compound	space group	case	measured	theory	remark	result
Ag5In	#25	-	-	DFT-PBE	-	density of electronic states g(E) within roughly 0.4 eV on either side of the Fermi level 0.283 states/eV per atom
Mg2C	Fm-3m	-	bulk modulus = 87 GPa (cubic)	DFT (LDA)	-	B_0 103 GPa
PtNiSi2	Pm	-	-	DFT-r2SCAN	-	density of electronic states g(E) within roughly 0.4 eV on either side of the Fermi level 0.277 states/eV per atom
TiSi3O8	#160	strained +3.38% in shear between [0001] and [1-100]	-	DFT (LDA)	-	theoretical minimum direct energy gap 4.374 eV
MgHgW2O8	#3	-	-	DFT-PBEsol	-	volume 12 Å3/atom
ZrTi3Si2Ge2	Pm	-	-	revPBE	-	enthalpy of formation -0.7 eV/atom
KFe2S6	#227	in the KOs2S6 lattice	-	PW91	-	density of electronic states g(E) within roughly 0.4 eV on either side of the Fermi level 0.927 states/eV per atom; spin polarization near the Fermi level -30.65 %; largest on-site spin moment 1.988 μB
GeSi2C2Sn	Cm	+0.5% uniaxial strain along [010]	-	DFT-r2SCAN	-	volume 15 Å3/atom
δ-molybdenum mononitride	#186	+2% biaxial (0001) strain at constant perpendicular cell length	-	DFT (LDA)	doubtful: the average over energy may be far from the value at the Fermi level itself, and can even change the other way	density of electronic states g(E) within roughly 0.4 eV on either side of the Fermi level 0.400 states/eV per atom
V4NbN5	#166	-	-	MACE-MPA-0 (machine-learned potential)	-	volume 9 Å3/atom
FeNi3B4	#8	strained +2.25% in shear between [010] and [001]	-	DFT-PBEsol	-	⟨d_NN⟩ 1.929 angstrom; shortest Fe–neighbor distance in the first coordination shell 2.048 angstrom; largest Fe–ligand distance in the first coordination shell 2.146 angstrom
w-BN	P63mc	+1% uniaxial strain along [0001]	unstrained BN (hexagonal, P63/mmc): band gap = 6.4 eV (approximate)	vdW-DF-cx	-	theoretical E_gap 5.2 eV
Fe4Co3Pd	Cmmm	-	-	DFT (LDA)	-	magnetization M 2.1 μ_B/atom
vanadium dioxide (VO2)	#26	biaxially strained by +3% in the (001) plane	-	DFT (LDA)	not the ground state	density of electronic states g(E) within roughly 0.4 eV on either side of the Fermi level 0.850 states/eV per atom; largest on-site spin moment 0.809 μB
KIF2	#166	-	-	SevenNet-0 (machine-learned potential)	without LO-TO splitting	highest Γ-point phonon frequency 364 cm-1
orthorhombic cobalt diantimonide	-	-	CoSb2 (P21/c): formation enthalpy = -13 kcal/mol (single crystal, 298 K)	DFT-PBEsol	-	enthalpy of formation -0.2 eV/atom
GaAlS3	#8	-	-	DFT-PBEsol	-	enthalpy of formation -0.8 eV/atom
TiReS4	#187	in the TiReSe4 lattice	-	rev-vdW-DF2	-	⟨d_NN⟩ 2.458 angstrom; mean distance d_avg of the 3 nearest atoms from the S site 2.458 angstrom
Ga3AlAs3Sb	P3m1	-	-	GFN1-xTB (tight binding)	-	shear modulus (VRH average) 21.88 GPa; Hill-averaged Young's modulus 58.43 GPa; C11 87.55 GPa; C12 52.59 GPa; C13 32.43 GPa; C33 122.7 GPa
corundum-type gallium oxide	-	-1.2% [0001] uniaxial strain	unstrained Ga2O3 (α, corundum, R-3c): band gap = 5.1 eV	HSE06@PBE	-	theoretical E_gap 4.0 eV
hafnium germanate (HfGeO4)	#65	in the HfSnO4 lattice	-	DFT-PBE	doubtful	one-third of the trace of the high-frequency dielectric tensor 5.462; n_avg (long-wavelength limit, mean over directions) 2.337
Mo3C	#63	P = 6 GPa	-	DFT-PBE	-	density of electronic states g(E) within roughly 0.2 eV on either side of the Fermi level 0.651 states/eV per atom
Ga7AlSb3As5	#8	-	-	PBE+D3(BJ)	-	theoretical E_gap 0.0 eV
Nb2WVO8	Cmm2	-4.5% biaxial strain in the (001) plane, other dimensions held	-	DFT (LDA)	-	magnetization M 0.2 μ_B/atom
Ruddlesden-Popper barium orthostannate	-	biaxially strained by +3% in the (110) plane	-	LAK	-	theoretical minimum direct energy gap 3.678 eV
nickel chloride (NiCl2)	#166	in the NiBr2 lattice	-	vdW-DF-C09	doubtful	reciprocal of the direction-averaged inverse hole effective mass 1.424 m_e
Lu2Ge2O5	#164	P = 2 GPa	-	DFT-r2SCAN	-	conduction-band effective mass 0.40 m_e
WRu11	#155	-	-	PET-MAD-S 1.6 (machine-learned potential)	without LO-TO splitting	highest Γ-point phonon frequency 238 cm-1
MgHgTe10	#12	P = 2 GPa	-	PBE+SOC	-	theoretical E_gap 0.0 eV
barium hydride fluoride (BaHF)	#216	in the SrHF lattice	-	PBE0	-	theoretical minimum direct energy gap 5.716 eV
YSc3O6	#146	+2.4% strain along the [0001] axis, no transverse cell relaxation	-	DFT-PBE	doubtful	reciprocal of the direction-averaged inverse hole effective mass 2.060 m_e
Cd6S3Se2Te	#8	+1% strain along the [100] axis, no transverse cell relaxation	-	DFT (LDA)	-	⟨d_NN⟩ 2.550 angstrom; shortest Cd–neighbor distance in the first coordination shell 2.496 angstrom; largest Cd–ligand distance in the first coordination shell 2.762 angstrom